| formula | symmetry | case | method | remark | result |
|---|---|---|---|---|---|
| AlMe2(OiPr) adsorbed on Si(111), with one Cl on each top Si atom | - | undissociated, 0.87 molecules/nm² | r2SCAN+rVV10 | at best metastable, as a reacted form is lower in r2SCAN+rVV10 | minimum non-bonding separation of adsorbate Al from surface Cl 3.33 Å |
| Mo3Si (molybdenum silicide) | Pm-3n, #223 | iron dopant on a molybdenum site | RPBE on r2SCAN geometries | - | Fe site moment, m(Fe) 1.88 μ_B |
| H3PO4 attack on a Ge(OH)2F-OSiH3 cluster representing oxidized SiGe with Ge–O bond rupture in aqueous medium | - | 1 M etchant, 3 more waters treated explicitly, associative channel, distinct from the lowest-lying path found | PBE0-D3(BJ)/SMD//B3LYP-D4 | this method missed its lab check | maximum Gibbs energy rise from the reactants or any minimum to a later transition state at 25 °C 54.6 kJ mol⁻¹ |
| Ru single adatom on one-layer WS2, 1.5% biaxial stretch | - | - | transition-state theory on HSE06//r2SCAN+rVV10 with r2SCAN+rVV10's prefactor | the same calculation in r2SCAN+rVV10 missed its lab check on barriers | hopping rate per path in the easiest direction at 25 °C 0.0045 s⁻¹; hopping rate per path in the easiest direction at 100 °C 6.6 s⁻¹; hopping rate per path in the easiest direction at 250 °C 27000 s⁻¹; hopping rate per path in the easiest direction at 400 °C 2.7e+06 s⁻¹ |
| Si2Cl6* → SiCl2SiCl3* + Cl* on Si-terminated C54-TiSi2(111) with 13.2 F/nm² preadsorbed | - | surface cell area 1.36 nm² | rev-vdW-DF2 | this method missed its lab check on clean surfaces' barriers; the surface itself rearranges; the layer rearranges into a lower form than its reference; the layer has a lower arrangement that the search missed; counts from the reactant's rearranged layer; the top may be too high, as its layer is in a higher form than the reactant's; the search may have missed a lower arrangement of the layer; may include a further rebuilding of the surface; the layer is metastable; the barrier may be too low, as DFT didn't follow the whole path | transition-state energy relative to the adsorbed reactant 1.27 eV |
| transition state in the aqueous cleavage of the Zr-N bond of ZrF3-NH2 (a cluster model of the oxidised surface of a nitride of Zr) by water | - | 3 further explicit waters, in pure water, hydrolysis; at this point: Zr-N breaks | B3LYP-D4/C-PCM | - | length of the Zr–N bond to the leaving group 2.998 Å; magnitude of the imaginary vibrational frequency 154 cm⁻¹ |
| Pd2Si | P-62m | dissolved Fe, rich limits set by the pure elements or spontaneous vacancies, ignoring other compounds | PBEsol on r2SCAN geometries | the same calculation in r2SCAN missed its lab check; this route is in doubt | activation energy for Pd-vacancy-mediated diffusion at equilibrium under Pd-rich conditions, referenced to the most stable site 3.95 eV; equilibrium Ea for Pd-vacancy-assisted diffusion from the ground-state site, Si-rich 1.58 eV |
| ScAl7N8 (scandium aluminum nitride) | Cm, #8 | interstitial manganese atom, atomically ordered alloy | hybrid DFT (HSE06) | a lower state may be missing; this method missed its lab check | most positive stable charge 4 e; lowest stable charge state q -1 e |
| clean α-Al2O3(0001) slab | - | W atom (in F4W; bonded to 4 F, and to 3 O of the surface) of the adsorbed product of the step WF5* → WF4* + F* (earlier: WF6 dissociates at its bond to F), surface coverage 0.73 nm⁻² | r2SCAN ΔSCF on r2SCAN+rVV10 geometries | not checked against measurements; the product may have lower forms; less sure, as electrons probably drifted into a level that the hole pulls down; less sure for a transition metal in a compound | shift in W 4f7/2 core ionisation energy relative to tungsten attached to 6 F in WF6 gas -3.84 eV; W 4f7/2 final-state shift (screening part only) vs. W bonded to 6 F in WF6(g) -2.28 eV |
| CaF2(111) slab | - | ligand transfer F* + SiHCl(CH3)2 → Cl* + SiHF(CH3)2, which hands Cl to a top Ca atom (originally bonded to 7 F), 1.52 nm² surface cell | r2SCAN+rVV10 | this method missed its lab check on barriers; a barrierless path may exist; a lower path may exist | activation energy from the adsorbed state 0.56 eV; energy of the TS referenced to the separated reactants 0.14 eV; barrier for the reverse step, starting from the adsorbed products 1.18 eV; highest overall barrier between any state and a later state, with the desorption step counted 0.56 eV |
| exit-channel complex of the protolysis WH(O)F3(g) + H2(g) → WH2(O)F2(g) + HF(g) | - | in the singlet electronic state | r2SCAN-D4//ωB97X-D3(BJ) | not checked against measurements | relative enthalpy at 298 K (vs. separated reactants) 98.3 kJ mol⁻¹ |
| Ta5N6 | P63/mcm | Ni on Ta's site, the lowest of the inequivalent sites | DFT (r2SCAN) | not checked against measurements; the ideal crystal is unstable in this method | heat of solution of nickel (references: bulk Ni and bulk Ta) 1.45 eV |
| cubic InP | F-43m, #216 | P vacancy, charge state +1 | PBEsol (partly with r2SCAN force constants) + T-matrix | not checked against measurements; the defect's scattering is probably a little low; a charged defect's resonance can depend on the cell's size; a lower structure may have been missed; this charge state may not be the stable one; rough, as an atom is too loosely held to be harmonic | first (lowest) phonon-scattering resonance frequency, from phase shifts, whether sharp or broad 0.85 THz |
| near-interfacial H_i defect in an a-Y2O3/a-SiO2 stack | - | 2.0 Å deep in the amorphous SiO2 measured from interface #1, number of bonds: 1 to O for charge +1 e, 1 to Si for charge -1 e | DFT (r2SCAN) | one site in one model; includes a wider rearrangement of the stack; the H stays a proton, with its electrons on the stack's own atoms; not converged with the cell's size; the same calculation in HSE06 missed its lab check | spacing of the (q/q−1) and (q+1/q) charge transition levels, U_eff = ε(q/q−1) − ε(q+1/q), at q = 0 -3.48 eV |
| (001)-oriented anatase TiO2 after surface hydroxylation (4.7 × 10¹⁴ terminal OH groups/cm²) | - | C atom (bonded to 2 H and 2 C) of intact adsorbed Si(nPr)(OMe)3, surface coverage 0.78 nm⁻² | r2SCAN+rVV10 | the real surface's full reconstruction is left out | C-H bond length (min) 1.09 Å; largest bond length d(C–H) 1.10 Å; C-C bond length (min) 1.52 Å; maximum C–C bond length 1.53 Å; height above the topmost non-hydrogen atom of the adsorbate-free surface 1.7 Å |
| reaction Co(iPr-dad)2* → Co(CH3CH(CH3)NCHCNCH(CH3)CH3)(iPr-dad)* + H* on Si-terminated CoSi2(111) precovered with 16.1 Si per nm² | - | 1.49 nm² cell, iPr-dad: 1,4-diisopropyl-1,4-diazabutadiene | optB88-vdW//rev-vdW-DF2 | the same calculation in rev-vdW-DF2 missed its lab check on clean surfaces' barriers; the barrier may be too high, as the path starts above the reactants' lowest state | transition-state energy relative to the adsorbed reactant 1.10 eV; transition-state energy referenced to the vapour-phase reactant -0.70 eV |
| Ge(100)-(2×1):H with H–Ge–Ge–H dimers | - | Si atom (in C4H12NSi; bonded to 2 H and N, and to Ge of the surface) of the adsorbed product of the step Ge-H* + SiH2(NEt2)2 → Ge-SiH2(NEt2)* + HNEt2, surface coverage 0.78 nm⁻² | r2SCAN ΔSCF on r2SCAN+rVV10 geometries | not checked against measurements; the product may have lower forms | shift in Si 2p3/2 binding energy from Si bonded to 2 H and 2 N in gas-phase SiH2(NEt2)2 -1.18 eV; initial-state part of the Si 2p3/2 shift (relative to Si bonded to 2 H and 2 N in gaseous SiH2(NEt2)2) 0.85 eV; final-state (screening) part of the Si 2p3/2 shift (relative to Si bonded to 2 H and 2 N in gaseous SiH2(NEt2)2) -2.03 eV |
| bare WC(0001), ending in W | - | ordered monolayer of the amine C8H19N (R-NH2 → RNH2*, R = octyl), coverage 5.47 molecules nm⁻², 2 per surface cell | rev-vdW-DF2 | this kind of calculation missed its lab check | height of the monolayer's topmost atom above that of the uncoated surface, excluding hydrogen atoms 11.7 Å |
| monoclinic ZrO2 | P21/c | Te on O's site, charge +1, spin 1/2, on the O site with 3 Zr at a mean 2.09 Å, about C1 symmetry, nucleus: O with 3 Zr at 2.07 to 2.22 Å, 3.03 Å from the atom with the most spin | r2SCAN on HSE06 geometries | this charge is never the stable one | ¹⁷O quadrupole coupling constant 1.19 MHz; Voronoi spin population of the atom 0.021 electrons |
| reaction Rh(MeCp)(chd)* → Rh(chd)* + (MeCp)* on Rh(111) precovered with 7.6 CO per nm² | - | 1.57 nm² cell, chd: 1,3-cyclohexadiene | rev-vdW-DF2 | the saddle is mainly another motion than the bond's breaking | Rh-C bond length in the transition state (breaking bond) 2.29 Å; ν_imag of the transition state (magnitude, slab frozen) 23 cm⁻¹; net charge on the adsorbate at the saddle point (Bader partitioning) 0.70 e; E_ZPE(TS) − E_ZPE(IS) -0.01 eV |
| Al-Sc compound Al3Sc | Pm-3m, #221 | L1_2 structure, at 4 GPa hydrostatic pressure, uniaxial tension along [100], other stresses relaxed, stress and strain measured from the pressurized state | DFT (r2SCAN) | past the first instability in r2SCAN | interatomic distance for the most elongated Al–Al neighbor pair under 30% tensile strain 3.259 Å; interatomic distance for the most elongated Al–Al neighbor pair under 32.5% tensile strain 3.296 Å; interatomic distance for the most elongated Al–Al neighbor pair under 35% tensile strain 3.334 Å |
| MgO (magnesium oxide) | Fm-3m, #225 | fluorine–fluorine complex (F(O)–F(O)), charge +1, spin 1/2, about D2h symmetry, nucleus: O with 6 Mg at 2.09 to 2.14 Å, 2.09 Å from the atom with the most spin, mean of 4 alike | DD-PBE0 on HSE06 geometries | this charge is never the stable one; the sign means little, as η is near 1 | ¹⁷O quadrupole coupling constant -0.19 MHz |
| HfSe2-supported HfSSe layer (S-Hf-Se bottom to top) under the AbC AcB → AbC BaC sliding transition | - | registry given bottom first, anions in caps, strained to a shared lattice constant a | rev-vdW-DF2 | not checked against measurements; sensitive to the choice of valence shells | areal interlayer binding energy of the AbC BaC stacked bilayer 18.01 meV/Å²; interlayer sliding energy barrier Eb from AbC BaC stacking order 12.93 meV per unit cell; sliding barrier per area out of AbC BaC stacking 1.089 meV/Å²; interlayer sliding energy barrier Eb from AbC AcB stacking order 11.60 meV per unit cell; ideal interlayer shear strength for sliding from AbC BaC stacking 249 MPa |
| a free-standing (-111) film of 6 cation layers cut from monoclinic (P21/c) Hf0.5Zr0.5O2 | - | Hf and Zr in alternate planes, bare, doped with 2 Ga for Hf and 1 O vacancy per 44 Å² cell, dopants in the second cation layer | r2SCAN+rVV10 | not checked against measurements; includes a move of the O vacancy to the surface | avg. effective CN of Ga 4.6; avg. bond length (Ga) 1.916 Å; average Bader charge on the gallium atoms 1.98 e; closest Ga···Ga contact distance 3.13 Å; shortest Ga–V_O distance 4.63 Å; mean Δ(bond vector) far from dopants 0.07 Å |
| α-quartz SiO2 | - | potassium–magnesium complex (K(i)–Mg(Si)), energetically preferred configuration in each charge state | DD-r2SCAN | depends on the cell's size; not checked against measurements | dε(0/-1)/dP, referenced to the VBM 41 meV/GPa; pressure coefficient of EC − ε(0/-1) 88 meV/GPa |
| wurtzite AlN | P63mc | Ge on Al's site next to Ti on Al's site, charge -1, spin 1/2, about Cs symmetry, nucleus: N with 3 Al at 1.86 to 1.88 Å and 1 Ti at 2.06 Å, 2.06 Å from the atom with the most spin, mean of 2 alike | hybrid DFT (HSE06) | - | ¹⁴N Fermi contact hyperfine constant -1.60 MHz; ¹⁴N anisotropic hyperfine constant b (A∥ = a + 2b) 1.07 MHz; quadrupolar coupling constant CQ for nitrogen-14 -0.63 MHz; quadrupolar asymmetry parameter ηQ 0.57; Voronoi spin population of the atom 0.023 electrons; local s-channel spin population (PAW-sphere projection) -0.001 electrons |
| aluminum-doped TiO2 anatase with interstitial hydrogen (1 Al in place of Ti and 1 H_int in 16 formula units) | - | energetically preferred among sampled configurations, mechanically free, P1 structure, axes a ≤ b of the anatase parent cell | DFT-LDA | the same calculation in r2SCAN+rVV10 missed its lab check | soft-mode fraction of the ionic dielectric constant along c 0.24 |
| amorphous-phase Zr2Al2O7 | - | reaction Zr-O + NH3 → Zr-NH2 + H-O of one molecule with one Zr-O bond, lowest obtained in a survey of bonds of the same type | PBE0-D3(BJ) on r2SCAN+rVV10 geometries | the same calculation in r2SCAN+rVV10 missed its lab check on reaction energies; a learned potential made the glass; the search is unsure in glasses with a metal; the attacked bond doesn't fully break | E(product) − E(empty glass) − E(free molecule) 0.47 eV |
| InGaZnO4 (R3m) containing 1.4×10²¹ cm⁻³ of As_Zn defects (11.1% of Zn sites) | - | structure with Ga and Zn occupying different layers, periodically repeated neutral dopant, undoped r2SCAN lattice parameters, site symmetry 1, scalar-relativistic | TASK on r2SCAN geometries | not checked against measurements; another form is close in energy, and other methods may prefer it | band velocity at the Fermi surface normalized to the undoped band's (corrected for the dopant array's band folding) 0.95; Bloch character of the unfolded band at the Fermi energy 88 %; As character of the band at the Fermi surface 1.5 %; host band weight on the substitution site before doping (at the Fermi surface) 0.8 % |
| Os-Al compound Os2Al3 | I4/mmm, #139 | self-supporting film (orientation (001), thickness 2.83 nm), [110] transport at 300 K, 20 atomic layers, two Al-terminated surfaces with an as-cut outer Al–Os interlayer distance of 1.26 Å | RPBE on rescaled r2SCAN geometries | not checked against measurements | ballistic electrical conductance per unit transverse length 19.4 G₀/nm; G_ballistic/A 0.524 ×10¹⁵ S/m²; per-area ballistic conductance ratio (G/A)/(G/A)_bulk 0.941; σ/σ_bulk in the constant relaxation time approximation with τ = τ_bulk 1.01 |
| ZrN(100)-supported Sb_2 cluster (bare support) | - | putative global minimum, unreacted with the surface | r2SCAN+rVV10 | this method missed its lab check | energy per atom to break the cluster up completely into isolated adatoms on the surface -0.24 eV; energy cost of splitting off one atom as an isolated adatom -0.47 eV; mean adsorption energy per atom relative to free atoms (positive = exothermic) 3.25 eV |
| hexagonal La2O3(0001) surface, bare to begin with, after 7.5 O per nm² were each replaced by 2 Cl | - | removal of one surface atom as LaCl3(g), 1.20 nm² surface cell | HSE06//r2SCAN+rVV10 | not checked against measurements; a rebuilt layer, which a real surface needn't reach; an upper bound | minimum removal energy over the sites sampled, any ligands coming from the surface 4.21 eV |